DFT results

Within DFT (r2SCAN), Pd2YLiAs2 (space group P-3m1, No. 164) is found to have a formation enthalpy of -0.96 eV/atom.
Ta3NbN6 (space group Cmm2) was studied in DFT (r2SCAN), where its formation enthalpy equals -1.22 eV/atom.